Calculated properties

monoclinic BaBiO<sub>3</sub> (space group C2/m) was studied in r²SCAN+rVV10, where its net magnetization equals 0.00 μB per atom. the aluminum antimonide AlSb (space group F-43m) was studied in r²SCAN, where its net magnetization equals 0.00 μB per atom. NaThS2 (space group R-3m) was studied in r²SCAN+rVV10, where its net magnetization equals 0.00 μB per atom. Within GGA-PBEsol, LiScSiAs (space group P4/nmm) is found to have a net magnetization of 0.00 μB per atom. CuAuH2Se2 (space group P2/c) was studied in r²SCAN+D4, where its net magnetization equals 0.00 μB per atom. Within r²SCAN, Ca2AcSbO6 (space group Pc) is found to have a net magnetization of 0.00 μB per atom. the technetium ruthenium rhodium boride TcRu<sub>2</sub>RhB<sub>6</sub> (space group P3m1) was studied in r²SCAN, where its net magnetization equals 0.00 μB per atom. Within GGA-PBEsol, Sr2Mg14Ga3 (space group R-3m) is found to have a net magnetization of 0.00 μB per atom.